Calculations on a free-standing (101) slab of monoclinic (P21/c) Hf$_{0.5}$Zr$_{0.5}$O$_{2}$ with 8 cation layers (Hf and Zr on alternating planes, each surface covered with 3 H$_{2}$O per 41 Å² cell) with LDA on r2SCAN+rVV10 geometries (remark: the same calculation in r2SCAN+rVV10 missed its lab check) yield a surface energy σ (mean of both faces, relative to the crystal and free H2O at 0 K) of -0.22 J/m² and a mean H$_{2}$O uptake energy per molecule, relative to the adsorbate-free film (negative if downhill) of -1.832 eV.